DFT results

- pyrochlore Sn2Lu2O7: HSE E_f -2.61 eV/atom
- SnAu2Sb (No. 194): r²SCAN E_f -0.06 eV/atom